First-principles data

[r2SCAN+SOC] β-tungsten monoboride (Cmcm), carbon substitutional on boron (C_{B}), 1 out of 14: density of states within about 0.4 eV of the Fermi level = 0.368 states/eV per atom
[HSE06 hybrid DFT] Cs2TlAs(010) surface (Amm2), 5.6 Å thick film: calculated smallest direct gap = 0.886 eV
[r2SCAN+D3(BJ)-ATM] Y2ZnSn(010) surface (P2_1/m), 4.2 Å thick film: density of states within about 0.2 eV of the Fermi level = 1.378 states/eV per atom
[HSE12] TlHfSe2Cl (P21/m): electron effective mass = 0.75 m_e
[HISS] NbPo2H (R3m): calculated band gap = 1.18 eV
[MACE-MPA-0 (machine-learned potential)] Zn5STe4 (Imm2): bulk modulus = 46 GPa
[PET-MAD-S 1.6+D3(BJ) (machine-learned potential)] Cd4HgSeTe4 (Imm2) (remark: without LO-TO splitting): highest zone-center phonon = 181 cm-1
[PET-MAD-S 1.6 (machine-learned potential)] Ti2Ag (I4/mmm), copper substitutional on silver (Cu_{Ag}), 1 out of 9: substitution energy = 0.07 eV